Simulation summary

| Crystal | Symmetry | Case | Method | Result | measured |
|---|---|---|---|---|---|
| AgCuZnGeTe4 | I-4, tetragonal | -1.5% biaxial strain parallel to (001) | MACE-MPA-0 (machine-learned potential) | lowest optical phonon frequency at Γ (imaginary shown as negative) 37.12 cm-1 | - |
| ramsdellite TiO2 | - | - | GFN1-xTB (tight binding) | computed lowest direct bandgap 2.033 eV | TiO2 (anatase, I41/amd): smallest direct gap = 3.5 eV |